First-principles data

At the r2SCAN level, a (100)-oriented tetragonal diiron boride surface (I4/mcm) (terminated by Fe over Fe) shows an electron work function of 4.3 eV. When Fe2B (I4/mcm) is measured, the work function is 3.3 eV.